F migration in bulk Rh by r2SCAN (remark: this method missed its lab check) => F–V pair migration energy (Rh sites) 1.91 eV, interstitial F migration barrier 1.04 eV